First-principles data

At the r2SCAN meta-GGA level, La2CeO4Cl2 (I4/mmm) shows a density ρ of 5.84 g/cm^3 and a cohesion energy of 6.42 eV atom⁻¹.

At the r2SCAN meta-GGA level, delafossite CuGaO2 (R-3m) shows a density ρ of 6.30 g/cm^3, an E_hull (compound itself excluded from the hull) of -15 meV per atom and a cohesion energy of 4.61 eV atom⁻¹. Experiment gives CuGaO2 (R-3m) a density of 6.034 g/cm³ (X-ray).